crystal, symmetry, case, theory, work function [eV]
Ni2AuSn4, R-3m, "(10-11) surface, 7.2 Å film", r²SCAN+rVV10, 4.48
Ag2CuSnTe4, I-42m, "(100) surface, 9.2 Å film", HISS, 5.34
Pd3Au2AgSn6, C2/m, "(100) surface, 19.8 Å film", r²SCAN, 4.46
CrMoAs2, Pmc21, "(010) surface, 12.5 Å film", v2-sregTM, 3.50
YScRhPt, P4mm, "(110) surface, 4.7 Å film", HSE, 3.30
Pt4Pd5Ge4(1 0 1) surface, I4/m, 11.1 Å film, HSE, 4.98
MgPd8(1 0 0) surface, I4/mmm, 16.5 Å film, vdW-DF3-opt1, 4.99
LaCoPdSb2(1 1 0) surface, P4/nmm, 9.0 Å film, r²SCAN, 4.12
La3Zn2Al, P4/mmm, "(110) surface, 7.8 Å film", r²SCAN, 3.11
MgSc3Ir2, -, "(110) film, about 9 Å thick (on the ordered crystal's own axes), with Rh for the outermost Ir", GGA-PBEsol, 3.74
Ni8N(1 1 1) surface, Fm-3m, 4.1 Å film, optPBE-vdW, 5.31
Fe4Pt2Pd2Ni(1 0 0) surface, C2/m, 21.5 Å film, HSE, 4.35
V2MoO6(0 0 1) surface, P42/mnm, 8.2 Å film, GGA-PBEsol, 4.34
ZrRuRhGa, F-43m, "(110) surface, 11.0 Å film", rev-vdW-DF2, 4.44
IrPd2Sn4, -, "(10-11) surface slab, about 11 Å thick (on the ordered crystal's own axes), with Ga for the outermost Sn", r²SCAN, 4.40
RuIrCuAl(1 1 0) surface, P4mm, 6.1 Å film, r²SCAN+D3(BJ), 4.93